Task: estimate the r²SCAN result for CuPdNi14 in #38.
Answer: mean atoms-in-molecules (AIM) charge on Ni 0.02 e, mean atoms-in-molecules (AIM) charge on Pd -0.40 e and mean atoms-in-molecules (AIM) charge on Cu 0.09 e

Q: What does r²SCAN give for YZnSn2 in P4/mmm?
A: The mean atoms-in-molecules (AIM) charge on Y is 1.53 e, the mean atoms-in-molecules (AIM) charge on Zn is -0.25 e and the mean atoms-in-molecules (AIM) charge on Sn is -0.64 e.

Task: estimate the r²SCAN result for Al7AgLa2 in #115.
Answer: mean atoms-in-molecules (AIM) charge on La 1.36 e, mean atoms-in-molecules (AIM) charge on Ag -1.39 e and mean atoms-in-molecules (AIM) charge on Al -0.19 e

Task: estimate the r²SCAN+U result for Fe3Cu2P6TeO24 in #1.
Answer: mean atoms-in-molecules (AIM) charge on Cu 1.02 e, mean atoms-in-molecules (AIM) charge on Fe 2.09 e, mean atoms-in-molecules (AIM) charge on P 3.89 e, mean atoms-in-molecules (AIM) charge on Te 3.61 e and mean atoms-in-molecules (AIM) charge on O -1.47 e

Q: What does r²SCAN give for Pd3Rh2Sc4 in #164?
A: The mean atoms-in-molecules (AIM) charge on Sc is 1.57 e, the mean atoms-in-molecules (AIM) charge on Rh is -1.43 e and the mean atoms-in-molecules (AIM) charge on Pd is -1.14 e.

Q: What does r²SCAN+rVV10 give for BaAu2SnS4 in C2221?
A: The mean atoms-in-molecules (AIM) charge on Ba is 1.55 e, the mean atoms-in-molecules (AIM) charge on Au is 0.08 e, the mean atoms-in-molecules (AIM) charge on Sn is 1.55 e and the mean atoms-in-molecules (AIM) charge on S is -0.82 e.

Task: estimate the r²SCAN result for IrOsEuSi2 in #119.
Answer: mean atoms-in-molecules (AIM) charge on Eu 1.44 e, mean atoms-in-molecules (AIM) charge on Os -1.39 e, mean atoms-in-molecules (AIM) charge on Ir -1.59 e and mean atoms-in-molecules (AIM) charge on Si 0.77 e

Q: What does r²SCAN give for InAl3(BO3)4 in R32?
A: The mean atoms-in-molecules (AIM) charge on In is 2.04 e, the mean atoms-in-molecules (AIM) charge on Al is 2.61 e, the mean atoms-in-molecules (AIM) charge on B is 2.44 e and the mean atoms-in-molecules (AIM) charge on O is -1.63 e.

Task: estimate the r²SCAN result for Mo3V13 in #38.
Answer: mean atoms-in-molecules (AIM) charge on V 0.24 e and mean atoms-in-molecules (AIM) charge on Mo -1.04 e

Q: What does r²SCAN give for LaIrPtGa5 in Imm2?
A: The mean atoms-in-molecules (AIM) charge on La is 1.62 e, the mean atoms-in-molecules (AIM) charge on Ir is -1.51 e, the mean atoms-in-molecules (AIM) charge on Pt is -1.50 e and the mean atoms-in-molecules (AIM) charge on Ga is 0.28 e.

Task: estimate the r²SCAN+U result for NiP5O14 in P21/c.
Answer: mean atoms-in-molecules (AIM) charge on Ni 1.52 e, mean atoms-in-molecules (AIM) charge on P 3.88 e and mean atoms-in-molecules (AIM) charge on O -1.49 e

Q: What does r²SCAN+rVV10 give for beta-NaFeO2-type InLiSe2?
A: The mean atoms-in-molecules (AIM) charge on Li is 0.88 e, the mean atoms-in-molecules (AIM) charge on In is 1.17 e and the mean atoms-in-molecules (AIM) charge on Se is -1.02 e.

Q: What does r²SCAN give for Y6Al2CO in Fm-3m?
A: The mean atoms-in-molecules (AIM) charge on Y is 1.45 e, the mean atoms-in-molecules (AIM) charge on Al is -2.32 e, the mean atoms-in-molecules (AIM) charge on C is -2.45 e and the mean atoms-in-molecules (AIM) charge on O is -1.59 e.

Task: estimate the r²SCAN+rVV10 result for GaNaCs2Cl6 in #164.
Answer: mean atoms-in-molecules (AIM) charge on Cs 0.88 e, mean atoms-in-molecules (AIM) charge on Na 0.87 e, mean atoms-in-molecules (AIM) charge on Ga 1.68 e and mean atoms-in-molecules (AIM) charge on Cl -0.72 e

Task: estimate the r²SCAN result for Ga4RhSc in #63.
Answer: mean atoms-in-molecules (AIM) charge on Sc 1.55 e, mean atoms-in-molecules (AIM) charge on Rh -1.22 e and mean atoms-in-molecules (AIM) charge on Ga -0.08 e

Q: What does r²SCAN+U give for ZnFeGeO4 in P4122?
A: The mean atoms-in-molecules (AIM) charge on Zn is 1.36 e, the mean atoms-in-molecules (AIM) charge on Fe is 1.44 e, the mean atoms-in-molecules (AIM) charge on Ge is 2.51 e and the mean atoms-in-molecules (AIM) charge on O is -1.33 e.

Q: What does r²SCAN give for Al6Cu5Pt in #71?
A: The mean atoms-in-molecules (AIM) charge on Pt is -3.27 e, the mean atoms-in-molecules (AIM) charge on Cu is -1.36 e and the mean atoms-in-molecules (AIM) charge on Al is 1.68 e.

Task: estimate the r²SCAN result for YNb2Mn9 in C2/m.
Answer: mean atoms-in-molecules (AIM) charge on Y 1.58 e, mean atoms-in-molecules (AIM) charge on Nb 0.60 e and mean atoms-in-molecules (AIM) charge on Mn -0.31 e

Task: estimate the r²SCAN result for LiSrAgGeS4 in I-4.
Answer: mean atoms-in-molecules (AIM) charge on Li 0.89 e, mean atoms-in-molecules (AIM) charge on Ag 0.40 e, mean atoms-in-molecules (AIM) charge on Sr 1.59 e, mean atoms-in-molecules (AIM) charge on Ge 1.45 e and mean atoms-in-molecules (AIM) charge on S -1.08 e

Q: What does r²SCAN give for Al9Pd4Sc11 in #65?
A: The mean atoms-in-molecules (AIM) charge on Sc is 1.43 e, the mean atoms-in-molecules (AIM) charge on Pd is -1.99 e and the mean atoms-in-molecules (AIM) charge on Al is -0.86 e.

Task: estimate the r²SCAN result for MnNiTe6 in #148.
Answer: mean atoms-in-molecules (AIM) charge on Ni 0.09 e, mean atoms-in-molecules (AIM) charge on Mn 0.81 e and mean atoms-in-molecules (AIM) charge on Te -0.15 e

Task: estimate the r²SCAN result for Hf4ZrC4 in I4/m.
Answer: mean atoms-in-molecules (AIM) charge on Hf 1.81 e, mean atoms-in-molecules (AIM) charge on Zr 1.49 e and mean atoms-in-molecules (AIM) charge on C -2.18 e

Task: estimate the r²SCAN result for SrOHAt in #62.
Answer: mean atoms-in-molecules (AIM) charge on Sr 1.61 e, mean atoms-in-molecules (AIM) charge on O -1.37 e, mean atoms-in-molecules (AIM) charge on H 0.54 e and mean atoms-in-molecules (AIM) charge on At -0.78 e

Q: What does r²SCAN+U give for Tl2CuC2O6 in #14?
A: The mean atoms-in-molecules (AIM) charge on Tl is 0.81 e, the mean atoms-in-molecules (AIM) charge on Cu is 1.22 e, the mean atoms-in-molecules (AIM) charge on C is 2.34 e and the mean atoms-in-molecules (AIM) charge on O is -1.26 e.